We ran HSE06 + SOC on electrons in In2Pt2O7 (No. 227) and found that its 900 K Seebeck coefficient when doped to 1e+21 carriers per cubic centimeter is -172 μV K⁻¹. We ran r2SCAN+rVV10 on Hg2MgTe3 (No. 9) and found that its rms vibrational amplitude of Mg in the a direction at 298 K is 0.155 Å, its b-axis RMS displacement of Mg at 298 K is 0.153 Å, its rms vibrational amplitude of magnesium in the c direction at 298 K is 0.155 Å, its rms vibrational amplitude of Hg in the a direction at 298 K is 0.202 Å, its b-axis RMS displacement of Hg at 298 K is 0.202 Å and its rms vibrational amplitude of mercury in the c direction at 298 K is 0.202 Å. We ran r²SCAN on BiAu4Ba (No. 216) and found that its Vzz(Au) is -21.6 ×10²¹ V/m², its EFG asymmetry parameter η at the Au site is 0.00, its magnitude of e²qQ/h at the Au site is 285 MHz and its highest nuclear quadrupole resonance frequency of gold is 143 MHz. We ran r²SCAN on Zn2Au2Pd5 (No. 12) and found that its Vzz(Au) is -8.86 ×10²¹ V/m², its EFG asymmetry parameter η at the Au site is 0.93, its magnitude of e²qQ/h at the Au site is 117 MHz and its highest nuclear quadrupole resonance frequency of gold is 66.6 MHz.